DFT results

Al₃As₅Ga₄P₂ in R3m by DFT-r2SCAN => ΔEf -0.55 eV atom⁻¹
Sc5Co4In in P4/mmm by HSE03 => net magnetic moment μ 0.20 μ_B/atom